First-principles data

Crystal	System	Functional	Transition-state interatomic distance of the I–H bond made in the reaction [Å]	d(Si–H) at the TS (bond cleaved) [Å]	d(Si–I) at the TS (bond cleaved) [Å]	Lower bound on ν‡ (imaginary mode, absolute value) [cm^-1]
Si(110) surface with all other surface sites capped by H	reaction I* + H* → HI(g) (recombinative desorption) at two bonded surface atoms (Si-I and Si-H), slab model with a 1.25 nm² lateral cell	r²SCAN+rVV10	1.66	2.93	3.82	324